Computed values

When the reaction Al(N(CH3)2)Cl2* → Al(N(CH3)2)Cl* + Cl* on Al-terminated θ-CuAl2(001) is calculated with RPBE//rev-vdW-DF2 (remark: this method puts whole depositions too far uphill), the reaction energy (each species adsorbed separately) is -0.12 eV. When an O atom (bonded to 1 In, 1 Ga and 1 Zn; 2.90 Å from the defect) at an O vacancy (charge 0; the missing O was bonded to 1 In, 1 Ga and 2 Zn; nearest metals Zn at 1.4 Å, Zn at 1.7 Å, In at 2.3 Å, Ga at 2.7 Å and Ga at 3.1 Å) in a-InGaZnO4 (cooling rate 3 K/ps) is calculated with r2SCAN (remark: not checked against measurements; a learned potential made the glass; includes a lasting rearrangement of the glass; with the core hole its sign may differ), the initial-state O 1s binding-energy shift (relative to its element's mean in the defect-free film) is -0.51 eV and the initial-state O 1s binding-energy shift (relative to the same atom without the defect) is -0.25 eV. When an O atom (bonded to 3 Ga; 1.58 Å from the defect) at interstitial H (charge -1; as a hydroxyl; nearest metals Ga at 2.6 Å, Ga at 2.6 Å, Ga at 2.8 Å, Ga at 2.8 Å and Ga at 2.9 Å) in am-Ga2O3 is calculated with r2SCAN (remark: not checked against measurements; a learned potential made the glass; metals trap two of the electrons, and in HSE06 such forms are almost never as stable as charge +1; without the cell's charged background, about 0.2 eV higher per unit of positive charge; with the core hole its sign may differ), the initial-state O 1s binding-energy shift (relative to its element's mean in the defect-free film) is -0.07 eV and the initial-state O 1s binding-energy shift (relative to the same atom without the defect) is 0.28 eV. When the etch step (*O)3Si(CH3) + H2O(g) → (*O)3Si(OH) + CH4(g) (H2O replacing CH3) on α-cristobalite SiO2(101) with 4.9 single silanols per nm² (1.63 nm² cell) is calculated with r²SCAN+rVV10, the highest occupied level of the slab (after the step, with any gaseous product gone, relative to vacuum) is -8.31 eV, the lowest unoccupied level of the slab (after the step, with any gaseous product gone, relative to vacuum) is -1.60 eV and the change in the cell's outward dipole (after the step, with any gaseous product gone, from the surface before the step) is -0.25 e Å. When the band of the scissor of NH2 bonded to Si (3 modes per cell) at the reacting site after the step N-H* + Hf(MeCp)2Me(OMe) → N-Hf(MeCp)2(OMe)* + CH4 on β-Si3N4(0001) with 6.0 NH2 and 6.0 NH per nm² (1.5 nm² cell) is calculated with rev-vdW-DF2 (remark: not checked against measurements; the product may have lower forms), the infrared intensity (per cell, field normal to the surface) is 61 km/mol. When polar orthorhombic (Pca21) ZrO2 with Ti on 6.25% of the cation sites (clamped to the polar phase's (111) plane at -3% biaxial strain, in its own lowest orientation, one quasi-random Zr30Ti2O64 cell) is calculated with PBEsol (remark: not checked against measurements), the energy relative to the polar Pca21 film is -0.8 meV per formula unit. We ran a collision-limit estimate on PBE0-D3(BJ) on the gas-phase reaction Al(NiPr2)3 → Al(NiPr2)2 + NiPr2 (remark: not checked against measurements) and found that its log10 of an upper bound on the high-pressure rate constant in s⁻¹ (200 °C) is -15.8, its log10 of an upper bound on the high-pressure rate constant in s⁻¹ (300 °C) is -9.3 and its log10 of an upper bound on the high-pressure rate constant in s⁻¹ (400 °C) is -4.7. When an extra Al atom in hydrogenated amorphous silicon carbonitride (SiCN:H) with 21% H (Fermi level at mid-gap) is calculated with DD-PBE0 on r²SCAN geometries (remark: not checked against measurements; the glass is a bond-switching model; no lower charge was tried; the guest binds to a flaw of the glass in some cells; an electronic state is unsure), the most stable charge state is 0.00 e. When an In atom (bonded to 6 O; 3.05 Å from the defect) at interstitial H (charge +1; as a hydroxyl; nearest metals Zn at 2.4 Å, In at 2.7 Å, In at 2.9 Å, In at 2.9 Å and In at 2.9 Å) in amorphous indium gallium zinc oxide with an atomic ratio of In:Ga:Zn = 5:1:3 is calculated with r2SCAN (remark: not checked against measurements; a learned potential made the glass; includes a lasting rearrangement of the glass; without the cell's charged background, about 0.2 eV higher per unit of positive charge; with the core hole its sign may differ), the initial-state In 1s binding-energy shift (relative to its element's mean in the defect-free film) is -0.02 eV and the initial-state In 1s binding-energy shift (relative to the same atom without the defect) is -0.06 eV. We ran ωB97X-D3(BJ) on gaseous ZrCl4(AsH3) (name: (arsine)tetrachlorozirconium) and found that its Hirshfeld charge on the Zr atom is 0.52 e, its least positive Hirshfeld charge on one Cl atom is -0.19 e, its most positive Hirshfeld charge on one Cl atom is -0.18 e and its Hirshfeld charge on the arsine ligand is 0.22 e. When a surface Zn atom (bonded to 3 F and O, and to Cl of the adsorbate; 1.4 Å below the adsorbate-free surface's top heavy atom; Zn-F 1.93 to 2.13 Å, Zn-O 2.05 Å, Zn-adsorbate Cl 2.30 Å) beside reacted HfCl4 (split into Cl3Hf (on F, O and Zn) and Cl (on Zn)) on fluorinated wurtzite ZnO(10-10), with 11.9 F per nm² (adsorbate coverage of 0.75 per nm²) is calculated with HSE06 ΔSCF on r²SCAN+rVV10 geometries (remark: its lab check passed, but had no case like this; the surface is metastable, as it has a lower form; other products may be lower), the core-level Zn 2p3/2 binding-energy shift (relative to the substrate's own line) is 1.10 eV. When the Fe + Sn system (two neutral atoms in free space) (lowest-energy spin-unrestricted solution found) is calculated with scalar-relativistic r²SCAN, the expectation value of S² (2.2 Å apart) is 3.18. We ran RPBE on interstitial Si in HfSi in Pnma (remark: not checked against measurements) and found that its effective formation energy (stoichiometric crystal at 300 °C) is 4.44 eV. When the reaction Ru(chd)(CO)3* + O* → Ru(chd)(CO)2* + CO2* on Ru(0001) (chd: 1,3-cyclohexadiene) is calculated with RPBE//rev-vdW-DF2 (remark: only an estimate, as no saddle converged), the activation barrier from the separately adsorbed reactants is 1.53 eV. We ran HSE06 (partly with r²SCAN force constants) + T-matrix and Boltzmann transport on the Ag(C) defect in beta-silicon carbide (1×10²⁰ cm⁻³ of defects in the +3 charge state, neglecting phonon-carrier scattering) (remark: the same calculation in r2SCAN missed its lab check on dopants that give free carriers; the defect's scattering is probably a little low; from a small supercell, whose images affect the defect strongly) and found that its lattice thermal conductivity at 300 K (free paths limited by boundaries to 20 nm) is 29.6 W/(m K), its lattice thermal conductivity at 300 K (free paths limited by boundaries to 100 nm) is 65.9 W/(m K) and its lattice thermal conductivity at 300 K (free paths limited by boundaries to 1000 nm) is 118 W/(m K). We ran r²SCAN+rVV10 on AsH3 on Ir(111) bearing a (2×2) quarter layer of O at fcc sites (adsorbed as the whole molecule, 0.98 per square nanometre) and found that its deformation energy of the surface is 0.10 eV, its deformation energy of the adsorbate is 0.17 eV, its interaction energy of the deformed adsorbate and surface is -2.10 eV, its nonlocal dispersion term of the adsorption energy is -0.32 eV, its zero-point energy change on adsorption is 0.10 eV and its highest harmonic wavenumber of the adsorbate is 2259 cm-1. When the reaction Si3H8 → SiH(SiH3)2* + H* on p(2×2) asymmetric-dimer structure of clean Si(100) (1.18 nm² of surface per supercell) is calculated with r²SCAN+rVV10, the length of the new Si-Si bond in the product is 2.35 Å and the length of the new H-Si bond in the product is 1.50 Å. We ran RPBE on r²SCAN geometries on vacancy-assisted Ag migration in TaN (tantalum nitride) in P-6m2 (substitutional on the Ta site, paired with a Ta vacancy, chemical potentials limited by the elemental phases or spontaneous vacancy formation, competing compounds neglected) (remark: the same calculation in r2SCAN missed its lab check; diffusion in real samples may be far faster) and found that its activation energy of diffusion with equilibrium vacancies (Ta-rich) is 5.42 eV and its activation energy of diffusion with equilibrium vacancies (N-rich) is 3.53 eV. We ran r²SCAN with semicore states on a Zn atom (bonded to 4 O at 1.97 to 2.10 Å) in amorphous oxide of In and Zn in the atomic ratio 1:3 (non-defective cell, melt-quench realization 3) (remark: such values missed their lab check; a learned potential made the glass) and found that its quadrupole coupling C_Q of ⁶⁷Zn is 16.4 MHz. We ran rev-vdW-DF2 with spin-orbit coupling on a 5-monolayer WSe2 film with AbA CaC AbA CaC AbA stacking order (stacking order: bottom → top, anions: uppercase) (remark: not checked against measurements) and found that its conduction band minimum relative to the vacuum above (at 0.56 of the way from Γ to K) is -4.151 eV, its share of the conduction band minimum on layer 1 from the bottom is 9 %, its share of the conduction band minimum on layer 2 from the bottom is 28 %, its share of the conduction band minimum on layer 3 from the bottom is 27 %, its share of the conduction band minimum on layer 4 from the bottom is 28 % and its share of the conduction band minimum on layer 5 from the bottom is 9 %. We ran scalar-relativistic LDA on the H + W system (two neutral atoms in free space) (lowest-energy spin-unrestricted solution found) (remark: unlike r2SCAN's) and found that its net number of unpaired spins (0.6 Å apart) is 3, its net number of unpaired spins (0.7 Å apart) is 3 and its net number of unpaired spins (0.8 Å apart) is 3. When the aqueous cleavage of the Ge-Ge bond of GeH2(GeH3)-GeH3 (a cluster model of germanium) by HF with H3O⁺ (direct reaction with 1 M pre-associated etchant without forming an adduct, 3 extra explicit solvent waters) is calculated with ωB97M-V/SMD//B3LYP-D4 (remark: this method missed its lab check; ωB97M-V's barriers for Ge and SiGe are far above those from measured etch rates), the gas-phase electronic part of the Gibbs energy barrier at 25 °C is 206.6 kJ/mol, the continuum solvation part of the Gibbs energy barrier at 25 °C is -84.2 kJ/mol, the zero-point part of the Gibbs energy barrier at 25 °C is 0.9 kJ/mol, the thermal enthalpy part of the Gibbs energy barrier at 25 °C is 1.6 kJ/mol and the entropic (-TΔS) part of the Gibbs energy barrier at 25 °C is 50.8 kJ/mol. When the gas-phase reaction TaI5 + N2H4 → Ta(NH2NH)I4 + HI is calculated with PBE0-D3(BJ)//ωB97X-D3(BJ) (remark: the same calculation in ωB97M-V missed its lab check on activation energies), the transition-state enthalpy at 298 K (relative to the separated reactants, singlet path, step 1 of 2) is -51.6 kJ/mol. When a parallel bilayer of GaS with its upper layer shifted 5/12 of the cell's long diagonal from AbbA AbbA stacking (sites lettered from the bottom, anions in capitals, AbbA BccB is at 1/3) is calculated with r²SCAN+rVV10 (remark: not checked against measurements), the energy relative to AbbA BccB stacking is 7.46 meV per unit cell, the interlayer spacing between the facing atomic planes is 3.252 Å and the electrostatic potential step (vacuum above minus below) is -6.0 mV.